Simulation summary

[r2SCAN] Al3Ga3PSb5 in P3m1, trigonal, neutral point defect V(Al) (site 2 of 3), 36-atom cell, from the pure elements (remark: doubtful: it includes the strain energy of another functional's geometry): formation energy E_f = 2.15 eV
[PBEsol] O8Ru3W in Pmmm, orthorhombic, neutral point defect V(Ru) (site 1 of 3), 24-atom cell, from the pure elements: formation energy E_f = 2.66 eV
[PBEsol] CuAu-ordered InAlAs2 in P-4m2, neutral As vacancy, 32-atom cell, from the pure elements: formation energy E_f = 3.09 eV
[SevenNet-0 (machine-learned potential)] Zr3WTiC5 in R3m, neutral C vacancy (site 5 of 5), 30-atom cell, from the pure elements: formation energy E_f = 0.36 eV